Simulation summary

Ga5AlAs6 (P3m1, No. 156) / DFT-LDA / calculated largest energy gap near the Fermi level 0.363 eV / calculated energy separation between the highest filled and lowest empty states 0.363 eV